DFT results

CuHfSn (space group P63mc), on the lattice of CuTiSn by TM => calculated VBM–CBM gap 0.0 eV
ordered Cs0.2Rb0.8I0.2Cl0.8 (space group #44) by r2SCAN+D3(BJ)-ATM => calculated VBM–CBM gap 4.6 eV
Zr2Si2TeSe (space group P4mm), +2% biaxial strain in the (110) plane, other dimensions held by HSE06 => calculated VBM–CBM gap 0.0 eV
InGa2Al3As4Sb2 (space group #8), uniaxial strain ε = +3% along [100] by PBEsol (remark: doubtful: the gap is so narrow that the bands may be crossed or inverted) => calculated VBM–CBM gap 0.0 eV
ordered In0.25Ga0.75P0.25Sb0.75 (space group #25) by M08-HX (remark: doubtful) => calculated VBM–CBM gap 2.7 eV
InGaAlAs3 (space group #156) by HSE06 => calculated VBM–CBM gap 1.0 eV
Ru5Ge (space group P2/m) by LDA => calculated VBM–CBM gap 0.0 eV
ordered Rb0.5Cs0.5IO3 (space group #6) by TASK => calculated VBM–CBM gap 4.1 eV